Computed values

| crystal | symmetry | system | method | remark | substitution energy [eV] |
|---|---|---|---|---|---|
| Na2CoSnO4 | P2/m, #10 | point defect Bi_Sn, 1 in 4 | DFT-LDA | doubtful: it includes the strain energy of another functional's geometry | 2.32 |